Calculated properties

GaAlNP(010) slab (space group Cm), 8.7 Å film / HSE06@PBE / electron affinity χ 3.6 eV
LiBC(11-20) slab (space group P63/mmc), 4.1 Å film / PBEsol (remark: doubtful: it includes the strain energy of another functional's geometry) / surface energy per unit area 3.4 J m-2
InSn (space group C2/m) / PBE / volume per atom 28 Å^3/atom
NbMoAl10 (space group R-3) / SCAN (remark: doubtful: it includes the strain energy of another functional's geometry) / ΔEf -0.3 eV atom⁻¹